Within HSE06, a complex of F substituting for C and vanadium substituting for Si in 4H-SiC (4H polytype, charge +2, spin 1, on the hexagonal site of C and the quasi-cubic site of Si, about C1 symmetry, nucleus: F with 1 Si at 1.86 Å and 1 V at 2.06 Å, part of the defect, 2.06 Å from the atom with the most spin) (remark: in a test radical the isotropic part was over 25% off the all-electron value) is found to have a ¹⁹F isotropic hyperfine interaction A_iso of 5.72 MHz and an axial component b of the fluorine-19 hyperfine interaction (A∥ = a_iso + 2b) of -7.81 MHz. The C_O–F_O complex in ferroelectric orthorhombic HfO2 (charge +2, spin 1/2, on the O site with 3 Hf at a mean 2.10 Å and the O site with 3 Hf at a mean 2.10 Å, about C1 symmetry, nucleus: F with 3 Hf at 2.15 to 2.43 Å, part of the defect, 2.76 Å from the atom with the most spin) was studied in PBEsol on HSE06 geometries (remark: the electron may be partly the host's own; in a test radical the isotropic part was over 25% off the all-electron value), where its ¹⁹F isotropic hyperfine interaction A_iso equals 56.0 MHz and its axial component b of the fluorine-19 hyperfine interaction (A∥ = a_iso + 2b) equals 17.8 MHz.